Calculated properties

With DFT (r2SCAN), we obtain for the (1 1 1) face of cubic LiSm$_4$Ni in #216 (no spin) a surface energy of 0.9 J/m2.
With DFT (r2SCAN), we obtain for the (10$\bar{1}$1) face of hexagonal LuScAs$_2$ in #186 a surface energy of 1.3 J/m2.
Calculations on the (1 $\bar{2}$ 0) face of triclinic Sm$_2$SiO$_4$(SeO$_4$) in #2 with r2SCAN+rVV10 yield a surface energy of 0.8 J/m2.
Calculations on the (0 0 1) face of orthorhombic ZrIr in #62 with DFT (PBEsol) yield a surface energy of 2.0 J/m2.
Calculations on the (1 0 0) face of monoclinic Ag$_3$Al$_5$S$_9$ in #4 with r2SCAN+rVV10 yield a surface energy of 0.3 J/m2.
With DFT (r2SCAN), we obtain for the (0 1 0) face of orthorhombic MoTc$_2$B in #63 a surface energy of 2.9 J/m2.
With r2SCAN+rVV10, we obtain for the (110) surface of ZrTaRu2 in Fm-3m a surface energy of 2.3 J/m2.
Calculations on the (001) surface of YPa3N4 in P4/nmm with DFT (r2SCAN) yield a surface energy of 1.3 J/m2.
With r2SCAN+rVV10, we obtain for the (0 1 1) face of orthorhombic LaLuSe$_3$ in #63 a surface energy of 0.7 J/m2.
With DFT (r2SCAN), we obtain for the (1 0 0) face of triclinic Mg$_{16}$Cd$_7$Sb$_2$Te$_{23}$ in #1 a surface energy of 0.3 J/m2.
With DFT (r2SCAN), we obtain for the (0 1 0) face of monoclinic Li$_4$ZnWO$_6$ in #12 a surface energy of 0.7 J/m2.
Calculations on the (10$\bar{1}$3) face of trigonal NaZr$_2$N$_3$ in #164 with DFT (r2SCAN) yield a surface energy of 1.3 J/m2.